r2SCAN+rVV10 run on PbGeS2 [Pmc21], (112) surface finished: surface energy = 0.49 J/m²
r²SCAN run on Gd2Fe12P7(100) surface [Pm, #6] finished: surface energy = 1.52 J/m²
r²SCAN run on Ta8Fe(100) surface [I4/mmm, #139] finished: surface energy = 2.80 J/m²
r2SCAN+rVV10 run on NaZn4Sb3 [P63/mmc], (10-12) surface finished: surface energy = 0.49 J/m²
r²SCAN run on Pu3Al [Pm-3m], (100) surface finished: surface energy = 1.23 J/m²
r2SCAN+rVV10 run on Bi3Te2Se2(100) surface [C2/m, #12] finished: surface energy = 0.31 J/m²
r²SCAN run on GeSi7(211) surface [P-43m, #215] finished: surface energy = 1.54 J/m²
r²SCAN run on Sc4Hf3O12(10-4) surface [P-1, #2] finished: surface energy = 1.19 J/m²
r²SCAN run on La2BeO4(210) surface [Pnma, #62] finished: surface energy = 0.67 J/m²
r²SCAN run on ScRu6P4 [P-6m2], (21-31) surface finished: surface energy = 2.18 J/m²
r2SCAN+rVV10 run on LiGe3SbTe5(0001) surface [R3m, #160] finished: surface energy = 0.40 J/m²
r²SCAN run on Y3ScS6(210) surface [Pnnm, #58] (remark: may be polar) finished: surface energy = 0.88 J/m²
r²SCAN run on A15 Ta3Au [Pm-3n], (211) surface finished: surface energy = 2.42 J/m²
r²SCAN run on CdZn2Te3(101) surface [Cc, #9] finished: surface energy = 0.30 J/m²
r²SCAN run on CdInPS(01-15) surface [R3m, #160] (remark: may be polar) finished: surface energy = 0.82 J/m²
r²SCAN run on PbZn2SiN4(110) surface [Pmn2_1, #31] finished: surface energy = 1.46 J/m²
r²SCAN run on Y5Hf3N8 [R-3m], (01-12) surface finished: surface energy = 1.35 J/m²
r²SCAN run on Ca2Pd2Cd(010) surface [C2/c, #15] finished: surface energy = 0.86 J/m²
r²SCAN run on CaMgAl3(101) surface [I-4m2, #119] finished: surface energy = 1.02 J/m²
r²SCAN run on Ba2Si3(010) surface [Cmcm, #63] finished: surface energy = 0.33 J/m²
r²SCAN run on BaAg2Te2(111) surface [Pnma, #62] finished: surface energy = 0.44 J/m²
r2SCAN+rVV10 run on Mg2ZnAs2(10-11) surface [P3m1, #156] finished: surface energy = 0.65 J/m²
r²SCAN run on LuScN2 [R-3m], (10-14) surface finished: surface energy = 1.32 J/m²
r²SCAN run on LiBa3Ir2O9(10-10) surface [P6_3/mmc, #194] finished: surface energy = 0.64 J/m²
r²SCAN run on Gd2ZrO5(100) surface [Cmcm, #63] finished: surface energy = 0.87 J/m²
r²SCAN run on HfTiZnN(130) surface [Cmcm, #63] finished: surface energy = 2.04 J/m²
r²SCAN run on NaBaNb2O6 [P4/mmm], (001) surface finished: surface energy = 1.05 J/m²
r2SCAN+rVV10 run on KAuSe2 [P4/mbm], (100) surface finished: surface energy = 0.31 J/m²
r2SCAN+rVV10 run on orthorhombic zinc tin nitride(120) surface [Pna2_1, #33] finished: surface energy = 1.79 J/m²
r2SCAN+rVV10 run on sodium octahydrotriborate(011) surface [Pmn2_1, #31] finished: surface energy = 0.19 J/m²
r2SCAN+rVV10 run on Ho2O3 [C2/m], (401) surface finished: surface energy = 1.33 J/m²
r²SCAN run on AgGa(SO4)2(11-2) surface [C2/m, #12] finished: surface energy = 0.40 J/m²